Computed values

Formula, Case, Theory, Remark, Result
"the aqueous cleavage of the Si-Ge bond of SiH2-Ge on an edge of a ten-atom cage cut from silicon and capped with H, as on a (100) face, with Si elsewhere (a cluster model of SiGe) by water", "3 further explicit waters, in pure water, direct path with no adduct", PBE0-D3(BJ)/SMD//B3LYP-D4, this method missed its lab check, "relative Gibbs energy of the pre-reactive complex (25 °C, separated reactants as zero) 17.0 kJ mol⁻¹; Gibbs energy of the first transition state relative to the separated reactants (Si-O forms, Si-Ge breaks and 2 H transfers, 25 °C) 94.4 kJ/mol; ΔG(separated reactants → intermediate) at 25 °C, with the bond cleaved and a new substituent on the central atom 84.3 kJ mol⁻¹; relative Gibbs energy of TS2 (2 H transfers, 25 °C, separated reactants = 0) 90.3 kJ mol⁻¹; Gibbs energy ΔG of the post-reactive complex relative to the reactants at infinite separation (25 °C) 3.6 kJ mol⁻¹"
aqueous cleavage of the Si-O bond of Si(C(CH3)3)(CH3)2-OSiH3 (a cluster model of a silylated oxide or low-k film) by HF with H3O⁺, "3 additional explicit water molecules, 1 M preassociated etchant, direct pathway without adduct formation", PBE0-D3(BJ)/SMD//B3LYP-D4, this method missed its lab check, "relative Gibbs energy of the pre-reactive complex (25 °C, separated reactants as zero) 18.6 kJ mol⁻¹; ΔG‡ relative to separated reactants (Si–F forming, Si–O breaking, 3 H transfers, 25 °C) 111.6 kJ mol⁻¹; Gibbs energy ΔG of the post-reactive complex relative to the reactants at infinite separation (25 °C) 10.8 kJ mol⁻¹"
neutral Zr–O bond hydrolysis in Zr(OH)₃–OZr(OH)₃ (ZrO₂ cluster model) in water, "+3 explicit H2O, pure H2O, hydrolysis", r2SCAN-D4/SMD//B3LYP-D4, "this method missed its lab check; includes the metal's uptake of water; the metal may hold too few waters; forms with a further bridge, which can be much lower, were left out", "relative Gibbs energy of the pre-reactive complex (25 °C, separated reactants as zero) -81.2 kJ mol⁻¹; ΔG(separated reactants → TS) at 25 °C for Zr–O rupture -34.3 kJ mol⁻¹; Gibbs energy ΔG of the post-reactive complex relative to the reactants at infinite separation (25 °C) -43.1 kJ mol⁻¹"
"HF₂⁻-mediated aqueous cleavage, with NH₄⁺, of the Si-Si bond of Si(OH)-Si at a cage corner, in a ten-atom silicon cluster model capped with H mimicking a (111) face", "explicit solvation by 3 extra waters, 1 molar etchant in preassociated form, associative channel", ωB97M-V/C-PCM//B3LYP-D4, this method missed its lab check, "relative Gibbs energy of the pre-reactive complex (25 °C, separated reactants as zero) 19.2 kJ mol⁻¹; Gibbs energy of activation Δ‡G for TS1 measured from the isolated reactants (formation of the Si-F bond, 25 °C) 57.4 kJ mol⁻¹; G(first intermediate, adduct) − G(separated reactants) at 25 °C 46.5 kJ mol⁻¹; relative free energy of the bond-cleaved second intermediate bearing a new group on its center (25 °C, sum of isolated reactants set to zero) 61.3 kJ mol⁻¹; relative free energy of TS3 (2 H transfers, 25 °C, isolated reactants = 0) 77.6 kJ mol⁻¹; Gibbs energy ΔG of the post-reactive complex relative to the reactants at infinite separation (25 °C) -54.0 kJ mol⁻¹"